DFT results

r2SCAN run on SnN2 [Pa-3], (001) surface, 5.1 Å film finished: electron affinity (EA) = 3.88 eV
r2SCAN run on V2CSn MAX phase [P63/mmc], (11-20) surface, 6.2 Å film finished: vacuum work function = 4.07 eV
PBEsol run on NbCo4Al [F-43m] finished: N(E) within ~0.4 eV of E_F = 1.248 states/eV per atom, maximum local spin moment = 0.000 μ_B
HSE06 run on Fe10Si [C2/m], (100) surface, 9.9 Å film finished: calculated band gap = 0.00 eV